Al5Cu2NiIr2 (Amm2, no. 38), (010) surface plane, 4.2 Å thick; r2SCAN; work function: 4.87 eV